DFT results

AuMn (Pm-3m, No. 221), +0.5% uniaxial strain along [001] | LDA | ρ 13.97 g/cc | nearest-neighbor distance averaged over all atoms 2.689 Å | shortest Au–neighbor distance in the first coordination shell 2.689 Å | distance from gold to the furthest atom in its first coordination sphere 2.689 Å | average transverse strain -0.244 %